r2SCAN run on Ba2Bi (I4/mmm) finished: density of states within about 0.2 eV of the Fermi level = 0.446 states/eV per atom
PBEsol run on AgBiSn(110) surface (I4mm), slab thickness = 11.9 Å finished: density of states within about 0.2 eV of the Fermi level = 0.401 states/eV per atom
r2SCAN run on Au3CuNi2Sn6(11-20) surface (P-31m), slab thickness = 7.2 Å finished: density of states within about 0.2 eV of the Fermi level = 0.521 states/eV per atom
r2SCAN+SOC run on AgCuLa2(100) surface (Pmn21), slab thickness = 9.4 Å finished: density of states within about 0.2 eV of the Fermi level = 1.019 states/eV per atom
PBEsol run on FeNi5(110) surface (P4/mmm), slab thickness = 6.9 Å finished: density of states within about 0.2 eV of the Fermi level = 1.368 states/eV per atom, spin polarisation near the Fermi level = -77.49 %, largest spin moment on one atom = 2.991 μB
r2SCAN run on AuHfZn4(11-20) surface (P6/mmm), slab thickness = 8.6 Å finished: density of states within about 0.2 eV of the Fermi level = 0.439 states/eV per atom
PBEsol run on RhSc2Zn (P4/mmm) finished: density of states within about 0.2 eV of the Fermi level = 0.652 states/eV per atom, mean Fermi velocity = 4.400 10⁵ m/s, shear modulus (Hill average) = 43.93 GPa, Young's modulus (Hill average) = 116.0 GPa, elastic constant C11 = 151.3 GPa, elastic constant C12 = 94.08 GPa
PBEsol run on Y2Co2Zn (Immm), (100) surface, 4.0 Å film finished: density of states within about 0.2 eV of the Fermi level = 0.965 states/eV per atom
r2SCAN+D3(BJ)+SOC run on Ag3Cu2(110) surface (P4mm), slab thickness = 4.0 Å (remark: doubtful) finished: density of states within about 0.2 eV of the Fermi level = 0.236 states/eV per atom
r2SCAN run on Co2Sc7Se2(010) surface (Imm2), slab thickness = 13.8 Å finished: density of states within about 0.2 eV of the Fermi level = 0.881 states/eV per atom
BEEF-vdW run on CoNi3Pd (R3m) finished: density of states within about 0.2 eV of the Fermi level = 1.327 states/eV per atom, spin polarisation near the Fermi level = -73.90 %, largest spin moment on one atom = 1.758 μB
r2SCAN run on Au3O4(010) surface (P21/c), slab thickness = 13.6 Å finished: density of states within about 0.2 eV of the Fermi level = 0.591 states/eV per atom
r2SCAN run on CaAuZn3 (I4mm), (100) surface, 4.1 Å film (remark: doubtful) finished: density of states within about 0.2 eV of the Fermi level = 0.490 states/eV per atom
BEEF-vdW run on Hf3SSe2Te3 (R3) finished: density of states within about 0.2 eV of the Fermi level = 0.155 states/eV per atom
HSE06 run on SrNbO3 (I4/mcm), (100) surface, 5.7 Å film finished: density of states within about 0.2 eV of the Fermi level = 0.463 states/eV per atom
HSE06 run on Au8V(001) surface (I4/mmm), slab thickness = 6.0 Å (remark: not the ground state) finished: density of states within about 0.2 eV of the Fermi level = 0.334 states/eV per atom, spin polarisation near the Fermi level = 5.31 %, largest spin moment on one atom = 2.672 μB
r2SCAN run on ZrRuCoGa (F-43m), (110) surface, 6.5 Å film (remark: doubtful) finished: density of states within about 0.2 eV of the Fermi level = 0.777 states/eV per atom
SCAN+rVV10 run on Al (R-3m), (10-10) surface, 10.7 Å film finished: density of states within about 0.2 eV of the Fermi level = 0.425 states/eV per atom
PBEsol run on Y3Rh2Sn, (101) film, about 10 Å thick (on the ordered crystal's own axes), with Ir for the outermost Rh finished: density of states within about 0.2 eV of the Fermi level = 0.658 states/eV per atom
PBEsol run on Ni2PdZr2, (100)-cut slab, ca. 10 Å thick, in the ordered crystal's own setting, outermost Ni sites occupied by Au finished: density of states within about 0.2 eV of the Fermi level = 0.770 states/eV per atom
HISS run on Hf5MoRu4 (P4/mmm), (110) surface, 9.1 Å film finished: density of states within about 0.2 eV of the Fermi level = 0.517 states/eV per atom
HSE06 run on OSc6Sn2, (0001)-cut slab, ca. 10 Å thick, in the ordered crystal's own setting, outermost Sc sites occupied by Al finished: density of states within about 0.2 eV of the Fermi level = 0.626 states/eV per atom
r2SCAN run on Pd4Cu3Sn2 (C2/m), (100) surface, 8.0 Å film (remark: doubtful) finished: density of states within about 0.2 eV of the Fermi level = 0.359 states/eV per atom
MS-B86bl run on CrIr2Rh(100) surface (Ama2), slab thickness = 8.5 Å finished: density of states within about 0.2 eV of the Fermi level = 1.086 states/eV per atom, spin polarisation near the Fermi level = 21.53 %, largest spin moment on one atom = 2.916 μB